With rev-vdW-DF2, we obtain for ikunolite (Bi4S3) an E_f of -0.3 eV atom⁻¹. Calculations on RuNi5Cu4 (space group P4/mmm, No. 123) with PET-OMat-S (machine-learned potential) yield an E_f of 0.1 eV atom⁻¹. With r2SCAN, we obtain for CaAgAsS4 (space group I-4, No. 82) an E_f of -0.7 eV atom⁻¹. Calculations on LaY3Ag2 (space group P4/mmm, No. 123) with r2SCAN yield an E_f of -0.2 eV atom⁻¹. Calculations on Lu2O (space group P-3m1, No. 164) with HSE06 (remark: doubtful: it includes the strain energy of another functional's geometry) yield an E_f of -1.8 eV atom⁻¹. Calculations on W6PtAl (space group Pm-3, No. 200) with BLYP (remark: doubtful: it includes the strain energy of another functional's geometry) yield an E_f of 0.0 eV atom⁻¹. Calculations on Sn5S2Se4Te4 (space group P3m1) with HSE06+D3(BJ) (remark: doubtful: it includes the strain energy of another functional's geometry) yield an E_f of -0.3 eV atom⁻¹. Calculations on Cr4VSe8 (space group P-3m1) with r2SCAN (remark: doubtful: it includes the strain energy of another functional's geometry) yield an E_f of -0.8 eV atom⁻¹. Calculations on SrPbHfNbO6 (space group P4/nmm, No. 129) with MACE-MPA-0 (machine-learned potential) yield an E_f of -2.8 eV atom⁻¹. Calculations on HgGe2SnS4 (space group Cmmm, No. 65) with r2SCAN yield an E_f of -0.2 eV atom⁻¹. Calculations on Pd4In3 (space group I4/mmm) with SOGGA11 yield an E_f of -0.4 eV atom⁻¹. Calculations on Co2NiCuAl4 (space group Amm2, No. 38) with r²SCAN+rVV10 yield an E_f of -0.5 eV atom⁻¹. With PET-OMAD-S (machine-learned potential), we obtain for Pd2S3 (space group R-3) an E_f of -0.3 eV atom⁻¹. Calculations on Hf3PbC2 (space group P63/mmc, No. 194) with BEEF-vdW yield an E_f of -0.8 eV atom⁻¹. With r²SCAN+rVV10, we obtain for TiNbCo2Cu (space group Ama2, No. 40) an E_f of -0.1 eV atom⁻¹. Calculations on TaMoWReSe8 (space group Pmm2, No. 25) with HSE06+D3(BJ) yield an E_f of -0.6 eV atom⁻¹. Calculations on NbHfB2 (space group Amm2, No. 38) with r2SCAN yield an E_f of -0.8 eV atom⁻¹. Calculations on Pd3TeSSe4 (space group P3m1, No. 156) with HSE06+D3(BJ) (remark: doubtful: it includes the strain energy of another functional's geometry) yield an E_f of -0.3 eV atom⁻¹. Calculations on La8P2Te4SeS (space group C2/m, No. 12) with r2SCAN yield an E_f of -2.0 eV atom⁻¹. With HSE06, we obtain for TiSnTaSe6 (space group P3m1) (remark: doubtful: it includes the strain energy of another functional's geometry) an E_f of -0.8 eV atom⁻¹. Calculations on Sb4Te3 (space group R-3m, No. 166) with SG4 yield an E_f of -0.1 eV atom⁻¹. Calculations on CaFeF5 (space group Immm, No. 71) with PBEsol (remark: doubtful: it relaxed to a cell whose proportions differ from the given one's by over 8%) yield an E_f of -2.9 eV atom⁻¹. Calculations on NiCu6Zn (space group P4/mmm, No. 123) with optPBE-vdW yield an E_f of 0.0 eV atom⁻¹. With PBEsol+D4+SOC, we obtain for Sb3S4 (space group P63/m) (remark: doubtful: it includes the strain energy of another functional's geometry) an E_f of -0.2 eV atom⁻¹. With revTPSS, we obtain for Hf2S3Se (space group Pm, No. 6) (remark: doubtful: it includes the strain energy of another functional's geometry) an E_f of -1.5 eV atom⁻¹. With LDA, we obtain for C2HgN2Te2 (space group C2/m, No. 12) (remark: doubtful: it includes the strain energy of another functional's geometry) an E_f of 0.6 eV atom⁻¹. Calculations on half-Heusler TiCoSb (space group F-43m, No. 216) with PET-OMat-S (machine-learned potential) yield an E_f of -0.7 eV atom⁻¹. Calculations on Pd5Al3 (space group Cmmm, No. 65) with PET-MAD-S 1.6 (machine-learned potential) yield an E_f of -0.8 eV atom⁻¹. Calculations on CaAu5Si2 (space group Immm) with revTPSS (remark: doubtful: it includes the strain energy of another functional's geometry) yield an E_f of -0.3 eV atom⁻¹. Calculations on MgGeO2 (space group I4mm, No. 107) with RPA@r²SCAN (remark: doubtful: it includes the strain energy of another functional's geometry) yield an E_f of -1.9 eV atom⁻¹. Calculations on ZrTiSi (space group I4/mmm, No. 139) with WC yield an E_f of -0.8 eV atom⁻¹. With PET-OMat-S (machine-learned potential), we obtain for Ge4Sn4S2Te5Se (space group P2/m, No. 10) an E_f of -0.2 eV atom⁻¹.